Calculated properties

Q: What does HSE06 hybrid DFT give for Cd4MnPd5 (space group P4/mmm) (spin-restricted) (remark: doubtful: the cell isn't fully relaxed)?
A: The calculated electronic band gap is 0.00 eV.

Q: What does HSE12s give for C10H10Cl2CdN6O2 (space group P-1)?
A: The calculated Eg^dir is 3.989 eV.